Computed values

formula & symmetry & case & experiment & theory & remark & formation energy per atom [eV atom⁻¹] \\
\hline
orthorhombic MnAg$_3$ & Cmmm & - & - & DFT (PBEsol) & not the ground state & 0.22 \\
tetragonal TlAlSb$_2$ & P$\bar{4}$m2 & - & - & revPBE & - & -0.03 \\
GeO2 & Pccn & - & GeO2 (phase not stated): formation enthalpy -580 kJ/mol (298 K) & PBE+D3(BJ) & doubtful: it includes the strain energy of another functional's geometry & -1.52 \\
Ti3NbAl2C2 & P-3m1 & P-3m1 order with 0% unlike pairs & - & SevenNet-l3i5 (machine-learned potential) & - & -0.71 \\
tetragonal CaOsO$_3$ & I4/mcm & - & - & MACE-MPA-0 (machine-learned potential) & - & -1.84 \\
monoclinic BiVSe$_4$ & Cm & - & - & PBE+D3(BJ) & - & -0.31 \\
monoclinic Ga$_4$NPAs$_2$ & Cm & - & - & DFT (PBE) & - & -0.24 \\
rhombohedral Nb$_3$V$_3$GaGe & R3 & - & - & DFT (PBEsol) & - & -0.24 \\
Hf3VC2N2 & R3m & - & - & DFT (PBEsol) & - & -1.31 \\
orthorhombic Ta$_3$Nb$_3$Sn$_2$ & Pmm2 & - & - & TPSS & doubtful: it includes the strain energy of another functional's geometry & -0.14 \\
orthorhombic HfPtSi$_4$ & Amm2 & - & - & DFT (PBEsol) & - & -0.30 \\
trigonal In$_3$PAs$_2$ & P3m1 & - & - & PBE+D3(BJ) & - & -0.19 \\
monoclinic Hf$_2$WTiO$_8$ & Pm & - & - & revPBE & doubtful: it includes the strain energy of another functional's geometry & -2.77 \\
monoclinic V$_4$In$_2$O$_9$ & C2/m & - & - & PBE+U & - & -2.16 \\
orthorhombic TaNb$_7$C$_8$ & Fmm2 & - & - & MACE-MPA-0 (machine-learned potential) & - & -0.21 \\
In3Li5O4 & P2 & - & - & DFT (r2SCAN) & - & -1.41 \\
tetragonal KMgScN$_2$ & P$\bar{4}$m2 & - & - & DFT (r2SCAN) & - & -1.00 \\
Ba2ZrPbO6 & P4/mmm & - & - & DFT (PBE) & - & -2.47 \\
rhombohedral GaAlP$_2$ & R3m & - & - & SCAN & doubtful: it includes the strain energy of another functional's geometry & -0.61 \\
cubic AsP$_2$ & Pa$\bar{3}$ & - & - & PET-OMat-S (machine-learned potential) & doubtful: it includes the strain energy of another functional's geometry & 0.20 \\
orthorhombic MoIrSiGe & Pmm2 & - & - & DFT (PBE) & - & -0.18 \\
cubic Rb$_3$CrF$_6$ & Fm$\bar{3}$m & - & - & PBE+U & - & -3.09 \\
cubic NbFeSb & F$\bar{4}$3m & - & - & WC & - & -0.32 \\
In5P2As3 & Imm2 & - & - & DFT-LDA & - & -0.21 \\